First-principles data

compound, space group, functional, interband ε2 at 0.5 eV, interband ε2 at 0.75 eV, interband ε2 at 1 eV, interband ε2 at 1.25 eV, interband ε2 at 1.5 eV, interband ε2 at 2 eV
Ca2Ag3Ga2, C2/m, DFT (r2SCAN), 60, 59, 50, 40, 23, 13